We ran PET-MAD-S 1.6 (machine-learned potential) on P2 Pt1 Sn3 [P1] and found that its volume is 23.0 Å^3/atom.